At the RPBE level, the (301) surface of Fe5Ni4 (I4/mmm) shows a DFT (RPBE) adsorption energy for O* of -0.55 eV. At the r2SCAN+rVV10 level, triclinic Sn<sub>2</sub>CdHgLi<sub>4</sub>S<sub>8</sub> (P1) shows a formation enthalpy of -0.9 eV per atom. At the r2SCAN+rVV10 level, LiO7Rb4Sn2V (R3m) shows a computed band-gap energy of 2.5 eV. According to DFT-r2SCAN, cubic Ga<sub>4</sub>Ru<sub>3</sub>Nb (Im-3m) has a compression modulus of 201 GPa. According to r2SCAN+rVV10, ZnSn2Sb (I-42d) has a formation enthalpy of 0.1 eV per atom. At the r2SCAN+U level, rhombohedral CrCoO<sub>3</sub> (R-3) shows a compression modulus of 232 GPa. According to DFT-r2SCAN, HfNiB2 (Cmcm) has a computed band-gap energy of 0.0 eV. According to r2SCAN+rVV10, orthorhombic Sn<sub>2</sub>PtSe<sub>2</sub> (Pca2<sub>1</sub>) has a computed min. direct gap of 0.62 eV.